DFT results

We ran r2SCAN ΔSCF on r2SCAN+rVV10 geometries on a Cl atom (bonded to Al of the surface) of reacted SiCl4 (split into Cl3Si (on Al and N) and Cl (on Al)) on clean AlN(10-10) surface (surface concentration Γ = 1.08 nm⁻²) (remark: not checked against measurements; other products may be lower) and found that its Cl 2p3/2 binding energy minus that of Cl bonded to Si in gaseous SiCl₄ is -3.16 eV, its initial-state contribution to the chlorine 2p3/2 chemical shift from chlorine bonded to silicon in SiCl₄ vapour is -1.74 eV and its final-state component ΔE_final of the Cl 2p3/2 shift from Cl bonded to Si in SiCl₄ gas is -1.42 eV.

When the reaction IrCl(CO)3* + Al* → Ir(CO)3* + AlCl* on Ir(111) is calculated with rev-vdW-DF2, the Ir-Cl bond length in the transition state (breaking bond) is 2.89 angstrom, the length of the forming Cl-Al bond in the transition state is 3.20 angstrom, the magnitude of the imaginary frequency at the transition state in the rigid-slab approximation is 52 cm-1, the net Bader charge of the adsorbate at the transition state is 0.80 e and the zero-point energy correction to the forward activation energy is -0.01 eV.

When the reaction of Al(N(CH₃)₂)2* with TiI₄* to form Al(N(CH₃)₂)2I* and TiI₃* on Al-terminated Al₃Ti(110) is calculated with rev-vdW-DF2 (remark: the saddle is only one stage's, and another may be higher; DFT didn't follow the whole path), the Ti-I bond length in the transition state (breaking bond) is 2.91 angstrom, the length of the forming Al-I bond in the transition state is 3.49 angstrom, the magnitude of the imaginary frequency at the transition state in the rigid-slab approximation is 19 cm-1, the net Bader charge of the adsorbate at the transition state is -2.08 e and the zero-point energy correction to the forward activation energy is 0.01 eV.

We ran rev-vdW-DF2//r2SCAN+rVV10 on the reaction O-[C3H9Si]* + RuCpEt(CO)2 → O-Ru(C5H5)(CO)2* + [C3H9Si]Et (RuCpEt(CO)2 = dicarbonyl(cyclopentadienyl)(ethyl)ruthenium) at a full inhibitor layer of (dimethylamino)trimethylsilane (bound by SiMe3(NMe2) + H* → SiC3H9* + C2H7N; 2.8 per nm²), less one molecule per cell, on OH-terminated amorphous SiO₂ (4.1 OH nm⁻²) (1.45 nm² supercell) (remark: not checked against measurements; from a constrained structure, not a true saddle; one patch of a glass that a learned potential made; the slab has a lower form) and found that its energy of the transition state with respect to the separated reactants is 4.54 eV and its ΔE‡ (from the adsorbed state) is 5.21 eV.

When (3-dimethylaminopropyl)dimethylindium adsorbed on hydroxylated β-Ga2O3(010), with 5.8 terminal OH and 5.8 bridging OH per nm² (molecular adsorbate, areal density 0.73 nm⁻²) is calculated with ωB97M-V//r2SCAN+rVV10 (remark: not checked against measurements; partly dissociated, with a bond stretched by over 18%; a bond of the surface opens), the electronic adsorption energy ΔE_ads, exothermic negative is -1.60 eV.

When the reaction BCl2* → BCl* + Cl* on Mo(111) is calculated with harmonic transition-state theory on RPBE//rev-vdW-DF2, the log10 of the forward rate constant in s⁻¹ at 200 °C is 11.4, the log10 of the forward rate constant in s⁻¹ at 300 °C is 11.6, the log10 of the forward rate constant in s⁻¹ at 400 °C is 11.8 and the log10 of the site-normalized backward rate constant in s⁻¹ at unit coverages, 300 °C is 0.1.

We ran ωB97M-V//ωB97X-D3(BJ) on the EI fragmentation NbF₅(OH₂) + e⁻ → [H₂O]⁺ + NbF₅ + 2e⁻ (gas phase) (remark: not checked against measurements) and found that its 0 K thermochemical threshold energy is 13.28 eV.

When the gas-phase ion-pair formation e⁻ + SiFBr2I → SiFBr2⁺ + I⁻ + e⁻ is calculated with r2SCAN-D4//ωB97X-D3(BJ) (remark: not checked against measurements), the 0 K thermochemical threshold energy is 8.02 eV.

When gaseous 1,4-C6H4F2 (name: 1,4-difluorobenzene) is calculated with ωB97X-D3(BJ), the charge on each fluorine atom by Hirshfeld partitioning is -0.07 e, the Hirshfeld charge on each C atom that bears no H is 0.05 e and the Hirshfeld charge per CH group is 0.01 e.

We ran r2SCAN+rVV10 on W_2 on single-layer WS₂ (most stable three-dimensional or standing geometry) and found that its minimum W-W interatomic distance in the cluster is 2.20 angstrom, its shortest interatomic distance to S in the surface is 2.44 angstrom, its Σq_Bader over the cluster atoms is 0.55 e, its Hirshfeld net spin population N↑ − N↓ of the cluster is 1.1 μ_B and its E_adh (vs. isolated cluster at its as-adsorbed geometry, positive if bound) is 1.85 eV.

We ran DFT (r2SCAN) on an K atom inserted into amorphous Ga₂O₃ (defect charge +1, energetically preferred site of each cell, arithmetic mean over cells) (remark: a learned potential made the glass) and found that its Bader charge of K is 0.85 e and its total spin magnetic moment is 0 μ_B.

When the elementary step CH₃N(CH₂)CHCN(CH₂)CH₃* → CH₃N(CH₂)CCHN(CH₂)CH₂* + H* on the Ni-terminated (100) surface of δ-Ni₂Si (axes b < a < c) is calculated with r2SCAN+rVV10//rev-vdW-DF2 (remark: the same calculation in rev-vdW-DF2 missed its lab check; the barrier may be too low, as DFT didn't follow the whole path), the forward activation barrier from the adsorbed reactant is 1.01 eV.

We ran ωB97M-V//ωB97X-D3(BJ) on the fragmentation of gaseous BH₂(NCO) into BH₂ and NCO⁻ upon electron capture (remark: not checked against measurements) and found that its 0 K thermochemical threshold energy is 2.46 eV.

We ran ωB97M-V//ωB97X-D3(BJ) on gaseous (CH3)2SiNSi(CH3)3 (remark: not checked against measurements) and found that its AEA is 0.42 eV.

When a tetragonal PbTiO₃(001) film (space group P4mm) between two short-circuited SrO-terminated SrRuO₃(001) electrodes (17 cation planes thick, ending in TiO2, cubic perovskite SrRuO3 strained to fit the film, abrupt single-domain model, with Sn in place of all the outermost cations at its top interface, polarized toward the top interface) is calculated with HSE06 band edges on the r2SCAN+rVV10 line-up (remark: this method missed its lab check; sensitive to spin; a band edge is near the Fermi level in r2SCAN+rVV10, so carriers may spill into the film), the electron SBH at the interface on the tail side of the polarization vector is 1.78 eV, the n-type Schottky barrier with polarisation pointing towards the interface is 0.52 eV, the hole injection barrier at the electrode from which the polarization points away is 1.02 eV and the hole barrier Φh at the interface with positive bound polarization charge is 2.28 eV.

We ran DFT (r2SCAN) on antipolar orthorhombic (Pbca) Hf0.5Zr0.5O2 with Cd on 6.25% of the cation sites and compensating vacancies on 3.12% of the O sites (stress-free, one quasi-random Hf15Zr15Cd2O62 cell) (remark: not checked against measurements) and found that its ΔE relative to the polar Pca2_1 phase is -16.5 meV per formula unit.